Formula & Functional & Remark & Energy at the step's foot relative to the terrace [eV] \\
\hline
Co/Ti(0001) (single adatom, B step, triangular microfacet) & PBEsol & - & -0.557 \\
single Mn atom adsorbed at a close-packed step of Rh(100) & r2SCAN+rVV10 & the program warned about an electronic state; the slab's magnetism may be an artefact & -0.423 \\
one Pd adatom at the A step of Hf(0001), the step with a square microfacet & RPBE & the slab's magnetism may be an artefact & -0.336 \\
Fe/Pd(111) (single adatom, B step, triangular microfacet) & r2SCAN+rVV10 & the adatom is metastable, as it's lower once it enters or rearranges the surface; the slab's magnetism may be an artefact & -0.973 \\